In2BiSbO4 (P2/m) / TM (remark: doubtful: it includes the strain energy of another functional's geometry) / energy relative to the composition-weighted average of InBiO<sub>2</sub> and InSbO<sub>2</sub> in their R-3m forms: -3.379 meV atom⁻¹
In4BiSb3O8 (R-3m) / SevenNet-0 (machine-learned potential) (remark: doubtful: the cell and its end members may not have kept one structure) / energy relative to the composition-weighted average of InBiO<sub>2</sub> and InSbO<sub>2</sub> in their R-3m forms: 0.339 meV atom⁻¹